Computed values

Task: estimate the r2SCAN result for Re3Pt4 (space group P6_3/m, No. 176).
Answer: cell volume per atom 14.9 Å³ per atom

Task: estimate the r2SCAN result for Y2CoIn (space group P4/mmm, No. 123).
Answer: cell volume per atom 23.1 Å³ per atom

Q: What does HSE06 give for MgSn2WO6 (space group R3, No. 146)?
A: The computed min. direct gap is 3.12 eV, the computed band gap in the presence of spin-orbit coupling is 2.36 eV, the D_calc is 5.05 g/cm3 and the E_compound − E_competing phases is 63 meV atom⁻¹.

Q: What does r2SCAN+rVV10 give for LiMgMnIn13GaAs16 (space group P1, No. 1)?
A: The E_form is -0.37 eV per atom.

Task: estimate the r2SCAN result for Hf2Zn2GeSi (space group I4mm, No. 107).
Answer: D_calc 9.87 g/cm3, E_compound − E_competing phases 36 meV atom⁻¹, E_coh 4.52 eV per atom and N(E_F) 0.36 per eV per atom

Task: estimate the r2SCAN result for the (02-21) surface of Cs3Pd2 (space group R-3) (remark: may be polar).
Answer: surface energy γ 0.14 J m-2

Task: estimate the r2SCAN result for a (100)-oriented surface of Sc2O3 (space group Pbcn, No. 60).
Answer: IP 5.46 eV

Task: estimate the r2SCAN result for Ta15SnGeC14 (space group P-3m1).
Answer: D_calc 13.60 g/cm3, E_compound − E_competing phases 32 meV atom⁻¹, E_coh 8.14 eV per atom and N(E_F) 0.31 per eV per atom

Task: estimate the r2SCAN+rVV10 result for KLa(O2)2 (space group C2/m, No. 12).
Answer: computed bandgap energy 3.70 eV

Task: estimate the r2SCAN result for Sc2NiCu3 (space group R-3m, No. 166).
Answer: cell volume per atom 14.4 Å³ per atom

Task: estimate the HSE06 result for Cs4TiSiAs4 (space group I222).
Answer: computed bandgap energy 1.29 eV

Q: What does r2SCAN give for a (0001)-oriented surface of Hf2TiSn2C2 (space group R-3m, No. 166)?
A: The work function Φ is 5.10 eV.

Q: What does HSE06 give for SrMgBeN2 (space group P-1, No. 2)?
A: The computed min. direct gap is 2.93 eV, the computed band gap in the presence of spin-orbit coupling is 2.78 eV, the D_calc is 3.78 g/cm3 and the E_compound − E_competing phases is 109 meV atom⁻¹.

Q: What does r2SCAN give for ErScNi (space group Pm, No. 6)?
A: The rigidity modulus is 23 GPa and the elastic modulus (E) is 62 GPa.

Q: What does r2SCAN give for Pd5Ag6Sb (space group P4/mmm, No. 123)?
A: The cell volume per atom is 16.5 Å³ per atom.

Q: What does r2SCAN give for CaLaPd6 (space group P4mm, No. 99) (nonmagnetic calculation)?
A: The cell volume per atom is 18.2 Å³ per atom.

Task: estimate the r2SCAN+rVV10 result for HfTi2O6 (space group I4_1/amd, No. 141).
Answer: cell volume per atom 12.2 Å³ per atom

Task: estimate the r2SCAN result for NaLa10Ru4Rh6Si9 (space group I4mm, No. 107).
Answer: D_calc 6.53 g/cm3, E_compound − E_competing phases 85 meV atom⁻¹, E_coh 5.51 eV per atom and N(E_F) 0.60 per eV per atom

Task: estimate the r2SCAN result for RbSc3Th2Se6 (space group P-3m1, No. 164).
Answer: cell volume per atom 24.5 Å³ per atom

Task: estimate the r2SCAN result for the (001) surface of Ca3Al2Te2O12 (space group I41/acd).
Answer: surface energy γ 1.26 J m-2

Task: estimate the r2SCAN+rVV10 result for CsRh28Te4 (space group P4/mmm, No. 123).
Answer: bulk modulus K 75 GPa

Q: What does r2SCAN give for K2Mo2O7 (space group C2/m, No. 12)?
A: The E_form is -2.22 eV per atom.

Task: estimate the r2SCAN result for Y3SiO5N (space group Cmc2_1, No. 36).
Answer: bulk modulus K 149 GPa

Q: What does HSE06 give for ZnGa2SnN4 (space group I-4, No. 82)?
A: The computed min. direct gap is 1.95 eV.